| Formula | System | Functional | Remark | ⁶⁹Ga quadrupolar coupling constant CQ [MHz] | Voronoi atomic spin population ρ [electrons] |
|---|---|---|---|---|---|
| wurtzite gallium mononitride | scandium–fluorine defect pair (Sc_Ga–F_i), charge 0, spin 1/2, about Cs symmetry, nucleus: Ga with 4 N at 1.95 to 1.96 Å, 2.7 Å from the atom with the most spin | r2SCAN on HSE06 geometries | this charge is never the stable one | 4.32 | -0.002 |
| beta-gallium sesquioxide | silver dopant on a gallium site, charge -1, spin 1/2, on the Ga site with 6 O at a mean 2.00 Å, about C1 symmetry, nucleus: Ga with 4 O at 1.81 to 1.87 Å, 3.29 Å from the atom with the most spin | r2SCAN on HSE06 geometries | - | -17.9 | 0.001 |